HF attack in aqueous solution that breaks the Si–Si bond of SiF2-Si on a (100)-type edge of a ten-atom silicon cage passivated with hydrogen, with 3 extra explicit water molecules and 1 M etchant, via an associative route by PBE0-D3(BJ)/SMD//B3LYP-D4 (remark: this method missed its lab check; in ωB97M-V/SMD it lies below a neighboring minimum, so is no barrier from that side) -> Gibbs free energy difference ΔG at 25 °C of transition state 1 (Si-F formation accompanied by H transfer) with respect to the sum of the isolated reactants 37.5 kJ mol⁻¹
the aqueous cleavage of the In-O bond of In(OH)2(H2O)-OIn(OH)2(H2O) (a cluster model of In2O3) by HO2⁻ (keeping its O-O bond), 3 further explicit waters, etchant at 1 mol/L, a path on which the metal first binds the new group by ωB97M-V/SMD//B3LYP-D4 (remark: this method missed its lab check; no saddle was found, so a constrained structure stands in for it; includes the metal's uptake of water; the metal may hold too few waters; forms with a further bridge, which can be much lower, were left out) -> activation free energy from the separated reactants to the first transition state (In–O bond formation) at 25 °C -54.7 kJ mol⁻¹